Ta2Ru3Co3 (Pmmm) by LAK => cell volume per atom 13.7 Å^3/atom
CuAl (Pm-3m) by DFT-LDA (remark: doubtful: the cell is unstable against strain in DFT) => elastic stiffness c11 117.5 GPa, elastic stiffness c12 145.2 GPa, elastic stiffness c44 59.00 GPa
Cr3Te4 (C2/m), spins alternating (010) planes by optB88-vdW => net spin moment 0.00 μB per atom; vs lab value: Cr3Te4 (C2/m): saturation moment per atom 0.857 μB (approximate, printed per Cr atom)
Ga3Al3N4As2 (Pmm2), +1% uniaxial strain along [010] by r²SCAN => maximum first-shell bond length around arsenic 2.361 angstrom, mean transverse strain ε_trans -0.305 %
AuSi2N3 (Cmc2_1), ε_biax = +1.2% in the (100) plane by HSE06@PBE => computed energy gap 2.83 eV
NaSnN (P6_3mc) by PET-MAD-S 1.6 (machine-learned potential) => compression modulus 53 GPa
ordered Hf0.25Zr0.75Se2 (C2/c) by GGA-PBEsol => enthalpy of formation -1.21 eV per atom
Ta2Nb3C5 (R-3m) by PET-OMAD-S (machine-learned potential) => cell volume per atom 11.0 Å^3/atom
ordered Al0.5Ga0.5N (Pmc2_1) by DFT-LDA => computed energy gap 3.20 eV
In2MnFeO6 (P-6m2) by GGA-PBE => length of lattice vector a 3.392 angstrom, cell parameter along the c axis 12.19 angstrom, crystal density 5.967 g/cm³, average distance from each atom to its closest neighbor 2.018 angstrom, d_min(O–first shell) 1.921 angstrom, maximum first-shell bond length around oxygen 2.203 angstrom
W3MoSe5Te3 (P3m1), +4.5% shear strain between [11-20] and [0001] by GLLB-SC => computed energy gap 0.80 eV
PtPd2NiSi4 (Pm), ε_biax = +1.5% in the (001) plane by GGA-PBEsol => maximum first-shell bond length around nickel 2.507 angstrom, out-of-plane strain normal to (001) -1.444 %